DFT results

[rVV10] C4H10F4GeS2 in P21/c, at 3 GPa (remark: doubtful): mh* (harmonic average over directions) = 8.787 m_e
[MACE-MPA-0+D3(BJ) (machine-learned potential)] Mg2CdSn3O6 in Cm: compression modulus = 78 GPa
[HSE06 hybrid DFT] ScAg3As2O8 in C2/m, +1.6% biaxial strain in the (100) plane: longest Sc bond length in the first coordination shell = 2.147 Å, εzz (z normal to the (100) plane) = -1.397 %
[HSE06 hybrid DFT] CuZnGa2 in Cmcm: formation energy from the elements = 0.0 eV atom⁻¹
[HSE06+D3] HfBr2Cl in Amm2: computed smallest direct gap = 1.074 eV
[WC] CuAl8 in I4/mmm, +1% biaxial strain in the (001) plane: computed bandgap = 0.0 eV
[SevenNet-l3i5 (machine-learned potential)] TlCdF3 in Pm-3m: formation energy from the elements = -2.1 eV atom⁻¹
[DFT (PBEsol)] ordered Ga0.75Al0.25P0.5Sb0.25As0.25 in P1, at 2 GPa: average volume per atom = 22 A^3/atom